DFT results

Compound  System  Method  Remark  Result
C on O's site with added H near the interface of amorphous Al2O3 on amorphous InGa3Zn2O8  1.8 Å into the amorphous InGa3Zn2O8 from interface 1  r2SCAN meta-GGA  one site in one model; one charge is only metastable; the glass itself may hold the carrier; includes a wider rearrangement of the stack; the same calculation in HSE06 missed its lab check  defect level (0/-1) above EV of a-InGa3Zn2O8 1.73 eV
reaction PtF6* + H* → PtF5* + HF* on Si-terminated PtSi(011) (axes b < a < c) precovered with 2.5 H per nm²  supercell area of 1.58 nm²  rev-vdW-DF2  this method missed its lab check on clean surfaces' barriers; it may split as it lands; a lower path, on which other bonds change too, may exist; the path may rise further; only an estimate, as no saddle converged; further bonds break past the saddle  reaction barrier referenced to the separately adsorbed reactants 1.07 eV